DFT results

According to r2SCAN+rVV10, Cs2CaOsH6 [Fm-3m] has a theoretical density of 5.60 g/cm3, an E$_{compound}$ − E$_{competing}$ phases of 258 meV atom⁻¹ and a cohesive energy (E$_{coh}$) of 2.87 eV/atom.